Simulation summary

crystal  case  functional  remark  removal energy at the easiest site found, with any ligands taken from the surface [eV]
O adsorbed on clean Al(111), coverage 3.6 nm⁻²  removal of one surface atom as Al(g), 0.83 nm² slab cell  RPBE//r²SCAN+rVV10  not checked against measurements; an upper bound  4.11
monolayer Cl-terminated Si(111) (one Cl per top Si atom) after uptake of a further 3.5 Cl atoms per nm²  removal of one surface atom as SiCl3(g), 1.15 nm² slab cell  rev-vdW-DF2//r²SCAN+rVV10  not checked against measurements; a rebuilt layer, which a real surface needn't reach; an upper bound  2.22
rearranged OH-terminated amorphous InGaZnO4 after adsorption of 1.7 HF/nm²  removal of one surface atom as H2O(g), 1.16 nm² slab cell  r²SCAN+rVV10  not checked against measurements; a rebuilt layer, which a real surface needn't reach; an upper bound; one patch of a glass that a learned potential made  2.13
H/Si0.5Ge0.5(100)-(2×1) (one H per dimer atom) + 3.3 O(ads) per nm²  removal of one surface atom as GeO(g), 1.23 nm² slab cell  rev-vdW-DF2//r²SCAN+rVV10  not checked against measurements; a rebuilt layer, which a real surface needn't reach; an upper bound; one random arrangement of the alloy  4.27
hydroxylated bixbyite In2O3(111), with 3.4 bridging OH per nm², after adsorbing 3.4 HF per nm²  removal of one surface atom as InF3(g), 1.78 nm² cell  r²SCAN+rVV10  not checked against measurements; a rebuilt layer, which a real surface needn't reach; an upper bound  6.30
initially clean NiSi(010) (Pnma setting, b the shortest axis) after adsorption of 14.2 Cl/nm²  removal of one surface atom as SiCl4(g), 1.13 nm² slab cell  RPBE//r²SCAN+rVV10  not checked against measurements; a rebuilt layer, which a real surface needn't reach; an upper bound; the starting surface has a lower form  -0.56
initially bare Cu(110), after adsorbing 8.4 O per nm²  removal of one surface atom as CuO(g), 0.72 nm² cell  rev-vdW-DF2//r²SCAN+rVV10  not checked against measurements; a rebuilt layer, which a real surface needn't reach; an upper bound  5.12
amorphous HfO2 with 6.7 OH per nm², after replacing 6.7 OH per nm² by F  removal of one surface atom as HfF4(g), 1.20 nm² cell  rev-vdW-DF2//r²SCAN+rVV10  not checked against measurements; a rebuilt layer, which a real surface needn't reach; an upper bound; one patch of a glass that a learned potential made  5.33
N-covered RuAl(110) at a coverage of 8.0 N atoms/nm², starting from the clean surface  removal of one surface atom as Ru(g), 1.00 nm² slab cell  r²SCAN+rVV10  not checked against measurements; an upper bound; r2SCAN+rVV10's magnetism here may be an artefact; this coverage is unstable against its neighbours, or a lower structure was missed  7.62
O adsorbed on clean Ru(0001), coverage 5.3 nm⁻²  removal of one surface atom as Ru(g), 0.76 nm² slab cell  r²SCAN+rVV10  not checked against measurements; an upper bound  8.10
a-SiO2 with free OH groups (restructured, HF uptake of 2.8 molecules nm⁻²)  removal of one surface atom as H2O(g), 1.45 nm² slab cell  r²SCAN+rVV10  not checked against measurements; a rebuilt layer, which a real surface needn't reach; an upper bound; one patch of a glass that a learned potential made  0.59
rearranged form of amorphous Al2O3 with OH, after adsorbing 7.2 HF per nm²  removal of one surface atom as H2O(g), 1.11 nm² cell  rev-vdW-DF2//r²SCAN+rVV10  not checked against measurements; a rebuilt layer, which a real surface needn't reach; an upper bound; one patch of a glass that a learned potential made  0.70